DFT results

Compound & Symmetry & Theory & Remark & Result \\
\hline
InBa$_4$I$_2$Br & P2/m & r2SCAN+rVV10 & - & permittivity at 633 nm (ε1) 1.1; permittivity at 633 nm (ε2) 4.6 \\
Al$_2$CaSr$_2$P$_4$ & C2/m & r2SCAN & - & bulk modulus 52 GPa \\
Ag$_3$YCa & Cmcm & r2SCAN & - & mean Bader basin volume (Ca) 16.0 Å³; mean Bader basin volume (Y) 17.5 Å³; mean Bader basin volume (Ag) 28.7 Å³ \\
CsBS$_2$ & R-3c & HSE06 & - & calculated least direct gap 3.85 eV; calculated band gap with spin-orbit coupling 3.85 eV \\
Sr3Au4Si4 & Immm & r2SCAN & - & states at the Fermi level per eV per atom of its element (Sr 4d) 0.47; states at the Fermi level per eV per atom of its element (Au 5d) 0.12; states at the Fermi level per eV per atom of its element (Si 3p) 0.53 \\
AlFe$_3$Sc$_2$ & P6$_3$/mmc & r2SCAN & - & field gradient Vzz (Al) -0.97 ×10²¹ V/m²; field gradient's asymmetry (Al) 0.00; quadrupole coupling size (Al) 3.44 MHz; highest NQR line (Al) 1.03 MHz \\
Ni$_4$ZnO$_5$ & Immm & r2SCAN+U shifted to the HSE06 gap & - & onset of direct absorption at 1 per μm 4.72 eV; calculated onset above band gap 0.86 eV; onset of direct absorption at 10 per μm 4.96 eV; direct absorption at 589 nm 0.00 per μm; efficiency of an ideal solar cell 0.5 μm thick by direct absorption 0.0 % \\
BiInAu$_2$ & R-3m & r2SCAN & - & mean Bader charge (Au) -0.69 e; mean Bader charge (In) 0.76 e; mean Bader charge (Bi) 0.62 e \\
Pt$_4$Mn & C2/m & r2SCAN & - & elastic constant (C44) 106 GPa; elastic constant (C55) 68.9 GPa; elastic constant (C66) 110 GPa; elastic constant (C15) 13.3 GPa; elastic constant (C25) 3.5 GPa; elastic constant (C35) -18.4 GPa \\
AuRhHf$_2$ & C2/m & r2SCAN & - & states at the Fermi level 0.51 per eV per atom \\
Sr3BiO6 & R-3 & r2SCAN & - & log moment slope with log volume 0.16; hydrostatic bulk modulus 80.1 GPa \\
In$_2$PtY$_6$ & P-62m & r2SCAN & - & site moments (Pt) 0.05 μB; site moments (In) -0.09 μB \\
Ni$_2$TlS$_3$ & R-3m & r2SCAN + SOC & - & valence spin splitting 0.00 meV; valence spin splitting coefficient α 0.00 eV Å; conduction spin splitting 0.00 meV; conduction spin splitting coefficient α 0.00 eV Å \\
Hf3Ni8Ga & R3m & r2SCAN & - & bulk modulus 191 GPa \\
AuAgPd$_2$ & R3m & r2SCAN & - & formation energy -0.05 eV per atom \\
CdSn2S2Br2 & C2/m & r2SCAN+rVV10 & - & electron mass within layers 0.50 m_e; electron density of states mass 0.79 m_e; effective density of conduction states at 300 K 1.8e+19 per cm³; distance to the next conduction band 1.04 eV; hole mass 1.5 m_e; hole mass within layers 1.6 m_e \\
AgMg$_3$Sr$_2$ & R-3m & r2SCAN & - & unscreened plasma energy of free electrons 4.37 eV; least unscreened plasma energy over polarisations 4.28 eV; lowest plasmon 9.02 eV; plasmonic quality −ε1/ε2 at 633 nm 2.0; sunlight absorbed by an opaque piece 23 %; daylight through a 10 nm film 48 % \\
AgBaGe$_2$ & Cmcm & r2SCAN & - & electrons per atom (filled shells, Ge 4p) 3.3; band centre from the Fermi level (filled shells, Ge 4p) -2.76 eV \\
Rb3LiPu2O6 & C2/m & r2SCAN shifted to the HSE06 gap & - & onset of direct absorption at 1 per μm 2.94 eV; calculated onset above band gap 0.31 eV; onset of direct absorption at 10 per μm 3.13 eV; direct absorption at 589 nm 0.00 per μm; efficiency of an ideal solar cell 0.5 μm thick by direct absorption 5.3 % \\
Mn$_2$CuLiO$_6$ & Cm & r2SCAN+U & - & mean Bader charge (Li) 0.91 e; mean Bader charge (Cu) 1.31 e; mean Bader charge (Mn) 1.99 e; mean Bader charge (O) -1.03 e \\
LaYSi3 & Cmcm & r2SCAN & metallic, and in good metals electrons carry most of the heat & bulk over shear modulus 1.57; longitudinal sound speed 5.90 km/s; transverse sound speed 3.46 km/s; mean sound speed 3.84 km/s; Debye temperature 410 K; minimum lattice thermal conductivity 0.92 W/(m K) \\
CsMo3Te3 & P63/m & r2SCAN+rVV10 & - & bulk modulus 32 GPa \\
Mg2CoZn3 & R-3m & r2SCAN & - & magnetic moment 0.00 μB per atom \\
Al$_2$NbHf$_3$ & P-3m1 & r2SCAN & - & mean Bader charge (Hf) 0.76 e; mean Bader charge (Nb) -0.32 e; mean Bader charge (Al) -0.98 e \\
PaRb$_2$O$_4$ & I4/mmm & r2SCAN & - & electrons per atom (filled shells, O 2p) 4.7; band centre from the Fermi level (filled shells, O 2p) -1.82 eV \\
C$_5$H$_5$N$_9$O$_6$ & P-1 & HSE06 & - & calculated least direct gap 3.65 eV; calculated band gap with spin-orbit coupling 3.64 eV \\
Ca5YbO6 & C2/m & r2SCAN & - & plasma frequency 0.78 eV; rms Fermi velocity 1.43 ×10⁵ m/s; resistivity times mean free path 214 ×10⁻¹⁶ Ω m²; lowest plasma frequency 0.78 eV; highest plasma frequency 0.79 eV; resistivity times mean free path along best axis 208 ×10⁻¹⁶ Ω m² \\
NdCoAl4 & Pmma, No. 51 & r2SCAN & - & states at the Fermi level per eV per atom of its element (Nd 5d) 0.53; states at the Fermi level per eV per atom of its element (Co 3d) 0.43; states at the Fermi level per eV per atom of its element (Al 3p) 0.099 \\
IrRh$_2$CoLa$_6$ & R3 & r2SCAN & - & states at the Fermi level per eV per atom of its element (La 5d) 0.47; states at the Fermi level per eV per atom of its element (La 4f) 0.051; states at the Fermi level per eV per atom of its element (Co 3d) 0.28; states at the Fermi level per eV per atom of its element (Rh 4d) 0.13; states at the Fermi level per eV per atom of its element (Ir 5d) 0.13 \\
Sc$_3$AsS$_2$ & P-3m1 & r2SCAN & - & unscreened plasma energy of free electrons 5.01 eV; least unscreened plasma energy over polarisations 4.62 eV; lowest plasmon 18.87 eV; sunlight absorbed by an opaque piece 48 %; daylight through a 10 nm film 59 %; width of hyperbolic range 0.00 eV \\
SrSeBr & Cmce & r2SCAN+rVV10 & - & absorption of a small sphere in water (400 to 700 nm) 30 μm²/μm³; absorption of a small sphere in water (700 to 1350 nm) 1.6 μm²/μm³ \\
La3NiC4 & C2/m & r2SCAN & - & bulk modulus 91 GPa \\